compound & space group & case & theory & remark & surface energy γ [J m-2] \\
\hline
(11-20)-oriented As3Cd2KZn2 surface & No. 166 & 10.5 Å film & PET-MAD-S 1.6 (machine-learned potential) & - & 0.51 \\
kotulskite (PdTe) & No. 194 & (10-10) slab, 3.6 Å film & WC & doubtful: it includes the strain energy of another functional's geometry & 0.47 \\
(0 1 0)-oriented CrMo surface & No. 65 & 10.7 Å film & LDA & doubtful: it includes the strain energy of another functional's geometry & 3.17 \\
CoPdNi3 & R3m & (11-20) surface, 3.8 Å film & PBEsol & - & 2.38 \\
(1 0 0)-oriented B2LaNRh2 surface & No. 139 & 5.8 Å film & PBEsol & - & 2.14 \\
TiZn6 & R-3m & (0001) surface, 13.8 Å film & BEEF-vdW & doubtful: it includes the strain energy of another functional's geometry & 1.07 \\
(1 1 0)-oriented MoNbW surface & No. 12 & 7.8 Å film & r2SCAN & - & 3.32 \\
(1 1 0)-oriented thortveitite-type As2Mn2O7 surface & - & 5.2 Å film & HSE06 & not the ground state & 0.50 \\
(0 1 0)-oriented Cs2NaO4V surface & No. 11 & 6.1 Å film & HSE06 & - & 0.24 \\
(1 1 0)-oriented Fe2NbTi3 surface & No. 123 & 4.1 Å film & HSE06 & doubtful: it includes the strain energy of another functional's geometry & 2.55 \\
(1 1 0)-oriented Co3MoTi4 surface & No. 123 & 8.5 Å film & vdW-DF-C09 & doubtful: it includes the strain energy of another functional's geometry & 2.54 \\
(1 1 0)-oriented CuFePd2 surface & No. 123 & 5.8 Å film & optPBE-vdW & doubtful: it includes the strain energy of another functional's geometry & 1.67 \\
(11-20)-oriented MgN2Ti surface & No. 166 & 13.5 Å film & LDA & doubtful: it includes the strain energy of another functional's geometry & 2.69 \\
(1 1 0)-oriented HfSi2Ta3 surface & No. 42 & 6.6 Å film & HSE06 & doubtful: it includes the strain energy of another functional's geometry & 2.68 \\
(0 0 1)-oriented BRh2 surface & No. 58 & 9.4 Å film & HSE06 & doubtful: it includes the strain energy of another functional's geometry & 2.71 \\
(0 0 1)-oriented Al12Si surface & No. 204 & 11.4 Å film & rev-vdW-DF2 & doubtful: it includes the strain energy of another functional's geometry & 1.00 \\